compound, symmetry, system, method, remark, ionization energy [eV]
BiInTe2, R-3m, "(11-20) surface, 9.0 Å film", HSE06, -, 4.31
F3OV, P2_1/c, "ultrathin sheet, 2 layers", HISS, -, 12.16
FSeY, P6_3/mmc, "(11-20) surface, 5.9 Å film", r2SCAN, -, 5.92
Pb4SSnTe4, Cm, "(010) surface, 6.9 Å film", r2SCAN, -, 4.41
La2O7Ti2, -, "slab cut parallel to the (110) plane, about 12 Å thick (on the ordered crystal's own axes), with S for the outermost O", HSE06, -, 7.13
ClF2K, R-3m, "(11-20) surface, 8.6 Å film", PBEsol, -, 6.45
AsLa2Sb, P6_3/mmc, "(11-20) surface, 11.0 Å film", HISS, doubtful: this k-mesh is coarse for a metal, 3.67
Hf2Pt2S3Se5, -, "neutral S-on-Pt antisite in a sheet, 36-atom cell", HSE06, doubtful, 6.10